When monoclinic Sr2HfPtO6 in C2/m (+1.5% biaxial strain in the (001) plane) is calculated with DFT-r2SCAN (remark: without LO-TO splitting), the highest phonon wavenumber at q = 0 (without LO–TO splitting) is 800 cm⁻¹.